Computed values

Ti5WC3 (titanium tungsten carbide) in P3m1
functional: MACE-MPA-0 (machine-learned potential)
incompressibility: 170 GPa

Tl2AgIrCl6 (thallium silver iridium chloride) in P-3m1
functional: PET-OMat-S (machine-learned potential)
incompressibility: 10 GPa

Ca2Al3SnGe4 (calcium aluminum tin germanide) in Cm
functional: PET-MAD-S 1.6 (machine-learned potential)
incompressibility: 54 GPa

ordered Ga0.2In0.8N in I-4m2
functional: PBEsol
incompressibility: 144 GPa

In2SiO in I-42d
functional: PBEsol
incompressibility: 73 GPa

Sr4B2O6BrCl in P3m1
functional: MACE-MPA-0+D3(BJ) (machine-learned potential)
incompressibility: 61 GPa

Rb2HgTe in Fm-3m
functional: PBEsol
incompressibility: 15 GPa

ScTaB2 (scandium tantalum boride) in Amm2
functional: SevenNet-l3i5 (machine-learned potential)
incompressibility: 175 GPa

Mn2AuGe (manganese gold germanide) in P4/mmm
functional: PBEsol
incompressibility: 154 GPa

ordered In0.4Al0.6Sb in Imm2
functional: PBEsol
incompressibility: 49 GPa

Ba2WMoO8 (barium tungsten molybdenum oxide) in I-4
functional: PET-OMat-S (machine-learned potential)
incompressibility: 54 GPa

La6MnZnN2 (lanthanum manganese zinc nitride) in I4/mmm
functional: MACE-MPA-0 (machine-learned potential)
incompressibility: 52 GPa